Simulation summary

1. N on O's site near the interface of SiO2 on the polar faces of GaN, 1.3 Å into the amorphous SiO2 from interface 1, the Ga face, (0001), of GaN against SiO2, at a site bonded to 1 Ga + 1 Si: HISS (remark: one site in one model; a metastable level in HSE06; includes a wider rearrangement of the stack; the same calculation in HSE06 missed its lab check) +2/+1 trap level above the GaN valence band edge 0.89 eV